{"formula": "SrMg2Bi2", "sg": "I4/mmm, #139", "case": "biaxially strained by +2% in the (001) plane, cell otherwise fixed", "xc": "PBEsol+D3", "strain energy [meV per atom]": 5.959, "mean in-plane normal stress in the tension-positive convention [GPa]": 1.561}